Simulation summary

- InVO4-V, nitrogen dopant on an oxygen site, 4g site at (0.25, 0.12, 0.61): r2SCAN with HSE06 band edges no. of unpaired electrons for defect charge +3 0.00, no. of unpaired electrons for defect charge +2 1, no. of unpaired electrons for defect charge +1 0.00, no. of unpaired electrons for defect charge -1 0.00
- Gd2Ti2O7 (space group C2/m), (111) surface, ending in O over GdO, from the bulk band edges: HSE06 hybrid DFT E_vac − E_CBM 1.50 eV
- CaBe2Ge2-type LaNi2As2: r2SCAN meta-GGA mean atomic volume 17.0 Å^3/atom
- PbSn3Te4(1 1 0) surface (space group Pm-3m), terminated by half a plane of Sn2Te2, with PbSnTe2 beneath: r2SCAN+rVV10 average surface stress (f_xx + f_yy)/2 (positive in tension) 0.0 N/m
- C8H12Br2O4 (space group P2_1/c), hydrogen vacancy: DD-RSH-CAM (1+/0) defect level above the top of the valence band 2.84 eV, (1+/0) defect level below the bottom of the conduction band 5.40 eV, (0/1-) defect level above the top of the valence band 4.51 eV, (0/1-) defect level below the bottom of the conduction band 3.73 eV
- La3Si2 (space group P4/mbm), (110) surface, ending in half a plane of La over La: r2SCAN meta-GGA outward relaxation of surface La atoms relative to the slab center -0.12 Å
- AgAu3Zn2 (space group Cmmm), (010) surface, ending in Au over Zn: r2SCAN meta-GGA specific surface energy 0.96 J/m^2
- ScB9N (space group R-3m), dilute Au solute: r2SCAN meta-GGA (remark: it replaces Sc; with a chemical potential of -3.3 eV for the replaced atom) solution energy E_sol (elemental solute reference) 1.56 eV
- Sr3W2N6(0 0 1) surface (space group I4/mmm), N-terminated, with Sr beneath: r2SCAN meta-GGA work function φ 2.15 eV
- Nd2O2Se (space group P-3m1): r2SCAN meta-GGA enthalpy of formation -3.30 eV/atom
- AgAlSiSe4 (space group I-4), fluorine dopant on a selenium site, at the defect's most favorable μ limit: r2SCAN+rVV10 with HSE06 band edges E_f(q = +1, E_F = E_VBM) 0.98 eV, E_f(q = 0, E_F = E_VBM) 2.23 eV, E_f(q = -1, E_F = E_VBM) 3.53 eV
- ScFeSi(1 0 0) surface (space group Pnma), Sc-terminated, with Fe beneath: r2SCAN meta-GGA specific surface energy 2.36 J/m^2
- RbDyS2 (space group R-3m), thulium dopant on a dysprosium site, at the defect's most favorable μ limit: r2SCAN+rVV10 with HSE06 band edges E_f(q = +2, E_F = E_VBM) 0.60 eV, E_f(q = +1, E_F = E_VBM) 0.02 eV, E_f(q = 0, E_F = E_VBM) 0.02 eV
- BaSrMnSe3(1 0 1) surface (space group Pnma), Mn-terminated, with 3 Se beneath: r2SCAN+rVV10 average surface stress (f_xx + f_yy)/2 (positive in tension) 0.5 N/m
- Y2Fe2Si2C(1 0 0) surface (space group C2/m), Si-terminated, with Fe beneath: r2SCAN meta-GGA work function φ 4.54 eV
- InAlTe3 (space group Cc), Dy on In's site: HSE06 hybrid DFT (remark: 4f levels left out) (0/2-) defect level above the top of the valence band 1.45 eV, (0/2-) defect level below the bottom of the conduction band 0.16 eV
- BaSr2F6 (space group I4/mmm), barium vacancy, at the defect's most favorable μ limit: r2SCAN with HSE06 band edges (remark: further charges may be stable) formation energy (E_F = E_g/2) -1.03 eV
- HgZn3Se4 (space group Pmn2_1), selenium-on-mercury antisite: HSE06 hybrid DFT (remark: further charges may be stable) (1+/0) defect level above the top of the valence band 0.27 eV, (1+/0) defect level below the bottom of the conduction band 1.42 eV, (0/2-) defect level above the top of the valence band 1.56 eV, (0/2-) defect level below the bottom of the conduction band 0.13 eV
- α-Ge3N4(11-20) surface, terminated by half a plane of N, with Ge beneath, from the bulk band edges: HSE06 hybrid DFT E_vac − E_CBM 4.50 eV
- theta-Al2O3 (space group C2/m), vacancy of Al next to interstitial H: HSE06 hybrid DFT (1+/0) defect level above the top of the valence band 0.32 eV, (1+/0) defect level below the bottom of the conduction band 6.25 eV, (0/1-) defect level above the top of the valence band 1.04 eV, (0/1-) defect level below the bottom of the conduction band 5.53 eV, (1-/2-) defect level above the top of the valence band 1.91 eV, (1-/2-) defect level below the bottom of the conduction band 4.66 eV
- CaFe3O(PO4)3(0 0 1) surface (space group P2_1/m), O-terminated, with O and P beneath, from the bulk band edges: HSE06 hybrid DFT E_vac − E_CBM 5.86 eV
- Sr3Sc2O6 (space group I4/mmm), neutral oxygen vacancy, Wyckoff position 4e at (0, 0, 0.3), O-rich limit: r2SCAN meta-GGA ΔE_f 6.19 eV
- Ba10Bi7Sb3O30 (space group P-1), Cl on O's site, site 2i at 0.37 0.57 0.12: r2SCAN with HSE06 band edges (remark: further charges may be stable) (1+/1-) defect level above the top of the valence band 0.95 eV, (1+/1-) defect level below the bottom of the conduction band 0.50 eV
- YAuAl3(0 0 1) surface (space group I4mm), terminated by half a plane of Y, with Au beneath: r2SCAN meta-GGA work function φ 3.02 eV